Simulation summary

RbScSe2 (R-3m) by r2SCAN meta-GGA -> lattice parameter a 4.024 Å, lattice parameter c 23.67 Å, density 4.328 g/cm3, mean NN distance 2.911 Å
CoCu$_2$In$_2$ (P3m1, no. 156), at 16 GPa by r2SCAN meta-GGA -> lattice parameter a 3.997 Å, lattice parameter c 5.274 Å, density 9.459 g/cm3, mean NN distance 2.459 Å
Ti3Pd (Pm-3n) by r2SCAN meta-GGA -> lattice parameter a 5.046 Å, density 6.461 g/cm3, mean NN distance 2.598 Å [expt.: a = 5.055 Å (A15)]
ordered W$_{0.5}$Mo$_{0.5}$N (P3m1, no. 156) by DFT (PBEsol) -> lattice parameter a 2.904 Å, lattice parameter c 6.312 Å, density 11.09 g/cm3, mean NN distance 1.978 Å
cubic AlN (F$\bar{4}$3m, no. 216) by HSE06 hybrid DFT -> lattice parameter a 4.365 Å, density 3.273 g/cm3, mean NN distance 1.890 Å, shortest N–neighbor distance in the first coordination shell 1.890 Å, largest N–ligand distance in the first coordination shell 1.890 Å [expt.: a = 4.373 Å (zincblende); AlN (phase not stated): density 3.26 g/cm³ (298 K, hexagonal)]
ordered Sn$_{0.4}$Ge$_{0.6}$Se$_{0.2}$Te$_{0.8}$ (Imm2, no. 44) by r2SCAN meta-GGA -> lattice parameter a 4.218 Å, b lattice parameter 6.093 Å, lattice parameter c 22.70 Å, density 5.947 g/cm3, mean NN distance 2.842 Å
Cs$_4$BeAs$_2$ (R$\bar{3}$m, no. 166) by r2SCAN meta-GGA -> lattice parameter a 6.218 Å, lattice parameter c 27.32 Å, density 3.760 g/cm3, mean NN distance 2.987 Å
GaSiO$_3$ (P$\bar{3}$1m, no. 162) by r2SCAN meta-GGA -> lattice parameter a 4.656 Å, lattice parameter c 6.082 Å, density 4.241 g/cm3, mean NN distance 1.802 Å, mean separation ⟨d⟩ between gallium and its 3 closest neighbors 1.910 Å
AlPS3Se (P1) by r2SCAN meta-GGA -> lattice parameter a 5.640 Å, b lattice parameter 5.745 Å, lattice parameter c 5.917 Å, density 2.705 g/cm3, mean NN distance 2.119 Å, shortest Al–neighbor distance in the first coordination shell 2.276 Å
ScTiZr$_6$Cu$_4$ (I4mm, no. 107), -2.4% biaxial strain in the (001) plane by r2SCAN meta-GGA -> lattice parameter a 4.375 Å, lattice parameter c 23.00 Å, density 6.745 g/cm3, mean NN distance 2.801 Å, shortest Sc–neighbor distance in the first coordination shell 2.689 Å, largest Sc–ligand distance in the first coordination shell 2.689 Å
Hg$_3$Sb$_2$I$_2$ (P$\bar{1}$, no. 2) by r2SCAN+D3(BJ) -> lattice parameter a 4.348 Å, b lattice parameter 6.874 Å, lattice parameter c 8.966 Å, density 7.311 g/cm3, mean NN distance 2.780 Å
PbAs$_2$Te$_4$ (R$\bar{3}$m, no. 166) by r2SCAN+rVV10 -> lattice parameter a 4.183 Å, lattice parameter c 41.18 Å, density 6.926 g/cm3, mean NN distance 2.940 Å